Computed values

When CdZn2HgSeTe3 (Cm) (+2% biaxial strain in the (001) plane) is calculated with Stillinger-Weber (force field) (remark: without LO-TO splitting), the highest Γ-point phonon frequency is 283 1/cm.